First-principles data

We ran r2SCAN meta-GGA on Zn<sub>3</sub>InP<sub>3</sub> [P4<sub>2</sub>/nmc, no. 137] and found that its magnetic moment is 0.0 μB per atom. When zinc blende CoN is calculated with r2SCAN meta-GGA, the spin polarization P of the electric current (P < 0 for minority spin) is 0.00 %, the smallest principal plasma frequency is 4.88 eV, the intraband plasma frequency maximised over crystal directions is 4.88 eV, the resistivity–mean free path product is 9.3 10⁻¹⁶ Ω m², the minimum ρλ over the transport axes is 9.3 10⁻¹⁶ Ω m² and the resistivity × electron MFP, worst axis is 9.3 10⁻¹⁶ Ω m². When Ga<sub>2</sub>Ge<sub>2</sub>Se(001) [I4<sub>1</sub>/amd, no. 141] is calculated with r2SCAN meta-GGA, the electron work function is 4.7 eV. We ran r2SCAN meta-GGA on V<sub>3</sub>Co<sub>2</sub>SiO [Fd-3m, no. 227] and found that its crystallographic density D<sub>x</sub> is 6.92 g cm⁻³, its E<sub>compound</sub> − E<sub>competing</sub> phases is 3 meV atom⁻¹, its cohesive energy is 5.37 eV/atom and its total DOS at the Fermi energy is 0.37 per eV per atom. We ran r2SCAN meta-GGA on Ba<sub>3</sub>GaAl<sub>5</sub>Si<sub>2</sub>O<sub>16</sub> [P1, no. 1] and found that its enthalpy of formation is -3.2 eV/atom. When SnO2 [C2/m] is calculated with r2SCAN meta-GGA, the B<sub>0</sub> is 180 GPa. Experiment gives SnO2 (P42/mnm) a bulk modulus of 212.3 GPa (adiabatic). When Nb8CuCd [P4mm] (spin-orbit: if heavy) is calculated with anisotropic Eliashberg theory in r2SCAN, the superconducting transition temperature from anisotropic Eliashberg theory in r2SCAN, including any correction for spin-orbit coupling is 7.5 K. We ran Boltzmann equation in PET-MAD, on a structure that the potential relaxed and DFT didn't on Mg<sub>2</sub>SeS [R-3m, no. 166] (temperature: 300) and found that its MLIP-BTE ⟨κ<sub>lat</sub>⟩ at 300 K is 5.15 W/m·K, its lattice thermal conductivity along the most conductive direction at 300 K from the Boltzmann transport equation with a machine-learned potential is 5.19 W/m·K, its lattice thermal conductivity along the least conductive direction at 300 K (BTE, machine-learned potential) is 5.14 W/m·K, its ratio of maximum to minimum directional lattice thermal conductivity at 300 K from the Boltzmann transport equation with a machine learning interatomic potential is 1.01, its average isotopically pure lattice thermal conductivity at 300 K (BTE, machine-learning potential) is 5.29 W/m·K and its mean relative phonon linewidth at 300 K (BTE, machine-learning potential) is 2.33 %. We ran r2SCAN meta-GGA on Mg<sub>4</sub>W<sub>3</sub>Mo<sub>3</sub>O<sub>16</sub> [P3m1, no. 156] and found that its B<sub>0</sub> is 183 GPa. We ran r2SCAN+rVV10 on MgGeTe<sub>2</sub>(10-14) [R-3m, no. 166] and found that its γ<sub>surf</sub> is 0.4 J/m^2. When WOBr<sub>4</sub>(120) [I4, no. 79] is calculated with r2SCAN meta-GGA, the γ<sub>surf</sub> is 0.0 J/m^2. When AcCrS<sub>3</sub> [Pnma, no. 62] is calculated with HSE06 hybrid DFT, the enthalpy of formation is -1.7 eV/atom. We ran Boltzmann equation in r2SCAN on Ag<sub>2</sub>In<sub>2</sub>Mo<sub>9</sub>Se<sub>11</sub> [C2/c, no. 15] (temperature: 300) and found that its average frequency-normalised phonon broadening at 300 K at the r2SCAN level is 12.6 %. When ScGaO<sub>3</sub> [P6<sub>3</sub>/mmc, no. 194] is calculated with r2SCAN meta-GGA, the enthalpy of formation is -3.0 eV/atom. We ran r2SCAN+DMFT at 600 K with a fixed double counting on Tb<sub>2</sub>Fe<sub>3</sub>Al [P6<sub>3</sub>/mmc, no. 194] (double counting: fixed, bands: r2scan, kelvin: 600) and found that its relative change in ρ at one-tenth of the assumed scattering rate is 10 % and its κ<sub>e</sub>(600 K) from paramagnetic DMFT is 11.2 W/m·K. We ran r2SCAN meta-GGA on Y<sub>5</sub>Sn<sub>2</sub>Se<sub>5</sub> [I4/mmm, no. 139] and found that its calculated band-gap energy is 0.0 eV.